the gas-phase dissociative ionization e⁻ + SiF2I → SiFI + F⁺ + 2 e⁻ was studied in ωB97M-V//ωB97X-D3(BJ) (remark: not checked against measurements), where its thermochemical threshold energy at 0 K equals 21.94 eV.

Within ωB97M-V//ωB97X-D3(BJ), the gas-phase dissociative ionization e⁻ + SnCl2(NEtMe) → SnCl2 + NEtMe⁺ (rearranged) + 2 e⁻ (remark: not checked against measurements) is found to have a thermochemical threshold energy at 0 K of 6.22 eV.

Within CCSD(T)//ωB97X-D3(BJ), the gas-phase dissociative electron attachment e⁻ + SiCl2(PMe3) → SiCl2⁻ + PMe3 (remark: not checked against measurements) is found to have a thermochemical threshold energy at 0 K of -0.11 eV.

Within r2SCAN-D4//ωB97X-D3(BJ), the gas-phase dissociative ionization e⁻ + HfCl(OMe) → Hf(OMe) + Cl⁺ + 2 e⁻ (remark: not checked against measurements; the spin-orbit correction may lower a closed shell slightly too much) is found to have a thermochemical threshold energy at 0 K of 18.30 eV.

the gas-phase dissociative ionization e⁻ + LaCp3 → LaCp2⁺ + Cp + 2 e⁻ was studied in r2SCAN-D4//ωB97X-D3(BJ) (remark: not checked against measurements), where its thermochemical threshold energy at 0 K equals 8.68 eV.

Within CCSD(T)//ωB97X-D3(BJ), the gas-phase dissociative electron attachment e⁻ + GaCl3(PH3) → GaCl2(PH3) + Cl⁻ (remark: not checked against measurements) is found to have a thermochemical threshold energy at 0 K of 0.87 eV.

dissociative electron capture by gaseous SiHClBr2 to give SiHClBr + Br⁻ was studied in PBE0-D3(BJ)//ωB97X-D3(BJ) (remark: not checked against measurements), where its thermochemical threshold energy at 0 K equals 0.59 eV.

Within B2GP-PLYP-D3(BJ)//ωB97X-D3(BJ), the gas-phase EI fragmentation Bi(OH) + e⁻ → [OH]⁺ + Bi + 2e⁻ (remark: not checked against measurements) is found to have a thermochemical threshold energy at 0 K of 15.68 eV.

the F-loss channel forming CrOF⁻ in DEA to gaseous CrOF2 was studied in B2GP-PLYP-D3(BJ)//ωB97X-D3(BJ) (remark: not checked against measurements; spin-contaminated), where its thermochemical threshold energy at 0 K equals 3.14 eV.

the HfF2(NH2) + F⁺ + 2e⁻ channel in the electron ionization of gas-phase HfF3(NH2) was studied in CCSD(T)//ωB97X-D3(BJ) (remark: not checked against measurements), where its thermochemical threshold energy at 0 K equals 24.25 eV.

electron attachment to an isolated P(NH2)3 molecule with dissociation into neutral P(NH2)2 and the NH2⁻ anion was studied in ωB97M-V//ωB97X-D3(BJ) (remark: not checked against measurements), where its thermochemical threshold energy at 0 K equals 2.87 eV.

the gas-phase ion-pair formation e⁻ + MgEtCl → MgCl⁻ + C2H5⁺ + e⁻ was studied in ωB97M-V//ωB97X-D3(BJ) (remark: not checked against measurements), where its thermochemical threshold energy at 0 K equals 8.86 eV.